Simulation summary

non-crystalline TiO₂, one H2 molecule, at one cell's lowest site, centred 2.33 Å from the nearest atom of the undisturbed glass, closest contact H to O 2.35 Å by r2SCAN on r2SCAN+rVV10 geometries (remark: not checked against measurements; a learned potential made the glass) => dissolution energy (referenced to the free gas, negative if favorable) 0.32 eV